Task: estimate the SevenNet-0 (machine-learned potential) result for a Bi atom occupying a Sb lattice site in costibite (cobalt antimony sulfide) (substituted fraction x = 1/8).
Answer: ΔE_sub 0.58 eV

Task: estimate the PBE+D3(BJ) result for a Hg atom occupying a Ga lattice site (next to 1 Ga and 3 Se) in In2Ga2SSe3 (P3m1) (substituted fraction x = 1/8).
Answer: ΔE_sub 1.38 eV

Task: estimate the PET-OMat-S (machine-learned potential) result for P substituting for Si (site 9 of 9) in GeSi9 (R3m) (1 in 36).
Answer: ΔE_sub 0.14 eV

Q: What does DFT-PBE give for a Ge atom occupying a P lattice site (site 3 of 3) in Ga2PAs (C2) (substituted fraction x = 1/9) (remark: doubtful)?
A: The ΔE_sub is 1.36 eV.

Q: What does PET-MAD-S 1.6 (machine-learned potential) give for a Bi atom occupying a Te lattice site (6-fold site) in indium(III) telluride (R-3m) (substituted fraction x = 1/21) (remark: doubtful: it includes the strain energy of another functional's geometry)?
A: The ΔE_sub is 1.06 eV.

Q: What does DFT-PBE give for an Au atom occupying a Ni lattice site in NiCoSi4 (R-3m) (substituted fraction x = 1/4)?
A: The ΔE_sub is 2.18 eV.

Q: What does DFT-PBEsol give for Cd substituting for Sb (next to 1 Se and 5 Te) in a sheet of Bi2Sb2SeTe5 (1 in 4)?
A: The ΔE_sub is 0.29 eV.

Q: What does SevenNet-l3i5 (machine-learned potential) give for a Sb atom occupying a Mg lattice site (4-fold site) in Mg2PtO4 (Imma) (substituted fraction x = 1/8)?
A: The ΔE_sub is 4.06 eV.

Task: estimate the DFT-PBE result for a Ga atom occupying a Ge lattice site in GeSiO4 (I41md) (substituted fraction x = 1/6) (remark: doubtful: it includes the strain energy of another functional's geometry).
Answer: ΔE_sub 0.66 eV

Q: What does AM05 give for a Sb atom occupying a Ge lattice site (site 2 of 2) in Si4CGe3 (Amm2) (substituted fraction x = 1/12) (remark: doubtful: it includes the strain energy of another functional's geometry)?
A: The ΔE_sub is 0.75 eV.

Task: estimate the r2SCAN+rVV10 result for a Sb atom occupying a Te lattice site in NaAuTe (P63/mmc) (substituted fraction x = 1/8) (remark: doubtful: it includes the strain energy of another functional's geometry).
Answer: ΔE_sub 0.76 eV

Task: estimate the DFT (LDA) result for a Cd atom occupying an In lattice site in InAl3O6 (R3) (substituted fraction x = 1/4) (remark: doubtful: it includes the strain energy of another functional's geometry).
Answer: ΔE_sub 3.04 eV

Task: estimate the MACE-MPA-0 (machine-learned potential) result for a S atom occupying a N lattice site (site 1 of 2) in Sc2InN3 (Immm) (substituted fraction x = 1/15).
Answer: ΔE_sub 0.92 eV

Q: What does BLYP give for a Ga atom occupying a Zn lattice site in Na2ZnGeO4 (C2/m) (substituted fraction x = 1/4) (remark: doubtful: it includes the strain energy of another functional's geometry)?
A: The ΔE_sub is 0.47 eV.

Task: estimate the PBE+D3 result for a substitutional N dopant in a sheet of carbon (substituted fraction x = 1/32) (remark: doubtful: it includes the strain energy of another functional's geometry).
Answer: ΔE_sub 0.91 eV

Task: estimate the DFT-PBEsol result for V substituting for Ti in Hf3ZrTi2N6 (P-1) (1 in 4).
Answer: ΔE_sub 1.64 eV